| Crystal | Symmetry | Case | Theory | Remark | Formation enthalpy [eV] |
|---|---|---|---|---|---|
| orthorhombic Y$_{3}$Co$_{2}$Al$_{9}$ | Immm | neutral missing aluminum atom (10-fold site), 28-atom cell, from the pure elements | HSE06 | doubtful: it includes the strain energy of another functional's geometry | 1.91 |
| orthorhombic CuCoNiO$_{4}$ | Imma | neutral missing cobalt atom, 28-atom cell, from the pure elements | r2SCAN+rVV10 | doubtful: it includes the strain energy of another functional's geometry | 4.64 |
| trigonal La$_{3}$PSe$_{2}$ | P-3m1 | neutral nitrogen interstitial, 24-atom cell, from the pure elements | r2SCAN | doubtful | -1.01 |
| triclinic BaSnNb$_{2}$O$_{8}$ | P-1 | neutral missing oxygen atom (site 2 of 3), 36-atom cell, from the pure elements | HSE06 | - | 5.53 |
| tetragonal MgTi$_{4}$O$_{8}$ | I-4m2 | neutral magnesium-on-titanium antisite, 26-atom cell, from the pure elements | PBEsol | - | 0.50 |
| BSe | - | neutral B vacancy in a sheet, 36-atom cell, B-rich | HSE06 | doubtful: it includes the strain energy of another functional's geometry | 2.42 |
| trigonal Ba$_{3}$HfFe$_{2}$O$_{9}$ | P-3m1 | neutral missing oxygen atom (next to 2 Fe), 30-atom cell, from the pure elements | PBEsol | - | 1.99 |
| trigonal Hf$_{2}$PtS$_{4}$Se$_{2}$ | P3m1 | neutral platinum-on-hafnium antisite (next to 6 S), 36-atom cell, from the pure elements | vdW-DF2 | doubtful: it includes the strain energy of another functional's geometry | 4.67 |
| BaCaLa | P4/nmm | neutral La vacancy, 24-atom cell, from the pure elements | r2SCAN | - | 1.29 |
| cubic Ba$_{2}$Sr$_{6}$Au | Fm-3m | neutral missing strontium atom, 36-atom cell, from the pure elements | HSE06 | doubtful: it includes the strain energy of another functional's geometry | 1.30 |
| trigonal Ti$_{6}$N$_{2}$O | P-31m | neutral missing titanium atom, 27-atom cell, from the pure elements | PET-OMAD-S (machine-learned potential) | - | 3.08 |
| TiTaCo2Al4 | Pmm2 | neutral Ti vacancy, 32-atom cell, from the pure elements | PBEsol | - | 3.45 |
| tetragonal CaMg$_{6}$VO$_{8}$ | P4/mmm | neutral missing oxygen atom (next to 5 Mg and 1 V), 32-atom cell, from the pure elements | r2SCAN | - | 6.78 |
| tetragonal Rh$_{4}$Cu$_{5}$ | I4/mmm | neutral missing copper atom (next to 4 Cu and 8 Rh), 27-atom cell, Rh-rich | MS1 | doubtful: it includes the strain energy of another functional's geometry | 1.66 |
| tetragonal CdZn$_{4}$SSe$_{4}$ | I-4m2 | neutral missing zinc atom (next to 4 Se), 30-atom cell, from the pure elements | r2SCAN+D4 | doubtful: it includes the strain energy of another functional's geometry | 3.90 |
| In5GaAs4Sb2 | Pmm2 | neutral As vacancy (site 2 of 4), 24-atom cell, from the pure elements | r2SCAN | - | 2.76 |